Measurements on unstrained GaAs (cubic, F-43m) find a band gap of 1.4 eV (298 K). HSE03 gives zinc-blende GaAs (F-43m) (+2.4% biaxial strain in the (001) plane) a computed smallest direct gap of 0.846 eV.
DFT (PBEsol) gives half-Heusler YNiSb (at 1.5 GPa) a computed smallest direct gap of 1.291 eV.
DFT-LDA predicts that ordered Mg₀.₅Cd₀.₅Te (No. 156) has a computed smallest direct gap of 1.418 eV.
GW (G₀W₀@PBEsol) gives zinc-blende SiGe (F-43m) (+1% biaxial strain in the (001) plane, other dimensions held) a computed smallest direct gap of 2.283 eV.